Compound; Space group; Method; Calculated electronic band gap [eV]
Sn2CdBeP4; I-4; HSE06; 1.61
ordered Sr0.5Ca0.5UO4; R-3m; DD-RSH-CAM with spin-orbit coupling; 4.55
ordered MgTe0.75Se0.25; P-4m2; DD-r²SCANH with spin-orbit coupling; 3.56
B2C18O4F12; P2_1/c; HSE06; 1.82